Q: What does LDA give for MoSSe in P6<sub>3</sub>mc?
A: The average electron effective mass is 0.53 m_0.